crystal, space group, functional, result
Zn2CdO3, P6_3mc, PBEsol, E_f -1.28 eV/atom
Y3PdZn3Si2, P-62m, HSE06, computed band gap 0.00 eV
SnRuCoMn, Pmmm, PBEsol+DMFT, largest long-lived d-shell local moment in the paramagnetic state 3.677 μ_B; largest instantaneous d-shell magnetic moment 3.818 μ_B
GaTlFr2Cl6, Fm-3m, PBEsol+SOC, atomic volume 30.8 Å³ per atom